La3Ir2Al4 (No. 12) | r²SCAN | abs. cross section per particle volume (small sphere in water, 400–700 nm) 17 μm²/μm³ | abs. cross section per particle volume (small sphere in water, 700–1350 nm) 4.9 μm²/μm³
Pu3Pb (No. 221) | r²SCAN | mean net atomic charge of Pu from Bader analysis 0.50 e | mean net atomic charge of Pb from Bader analysis -1.51 e
PbYPuO6 (P-31c) | r²SCAN+U | average volume per atom 16.1 Å3/atom
Mg16RhAl12 (R3m) | r²SCAN | mean net atomic charge of Mg from Bader analysis 1.40 e | mean net atomic charge of Rh from Bader analysis -2.61 e | mean net atomic charge of Al from Bader analysis -1.65 e
VCo2Pd (No. 166) | r²SCAN | Co-site Vzz -1.73 ×10²¹ V/m² | electric field gradient asymmetry η at the cobalt nucleus 0.15 | magnitude of the Co quadrupole coupling constant 17.6 MHz | highest NQR transition frequency for Co 3.76 MHz | Pd-site Vzz -6.03 ×10²¹ V/m² | electric field gradient asymmetry η at the palladium nucleus 0.42
HfIn2 (No. 65) | r²SCAN | unscreened Drude ħω_p 3.93 eV | minimum unscreened plasma energy over polarizations 3.20 eV | lowest plasmon energy 13.11 eV | solar energy absorption of an opaque layer 41 % | T_vis of a 10 nm film 16 % | spectral extent of optical hyperbolicity 0.00 eV
Cd4MnSeS4 (No. 82) | HSE06 | calculated band-gap energy 2.22 eV
CrSnS3 (No. 148) | r²SCAN+rVV10 shifted to the HSE06 gap | refractive index perpendicular to the c axis at 589 nm 3.81 | nc(589 nm) 3.62